We ran PET-MAD-S 1.6 (machine-learned potential) on Ta2NbW2Mo2 (Amm2) and found that its cell volume per atom is 16.7 Å³/atom.
When Ti2V10Cr3Mo (Pmmm) is calculated with HSE, the cell volume per atom is 13.2 Å³/atom.
When TiMoReS6 (Cm) is calculated with r2SCAN+D3(BJ), the cell volume per atom is 17.9 Å³/atom.
We ran MACE-MPA-0 (machine-learned potential) on Mg3In2Ga3 (C2/m) and found that its cell volume per atom is 21.4 Å³/atom.
When CoSn8 (P-62m) is calculated with PET-OMat-S (machine-learned potential), the cell volume per atom is 25.9 Å³/atom.
We ran GGA-PBEsol on Ga2SeTe2 (Cm) and found that its cell volume per atom is 28.9 Å³/atom.
When LiSrP (Pnma) is calculated with PET-OMAD-S (machine-learned potential), the cell volume per atom is 21.0 Å³/atom.
When Nb3Mo13 (Pm-3m) is calculated with HSE, the cell volume per atom is 15.8 Å³/atom.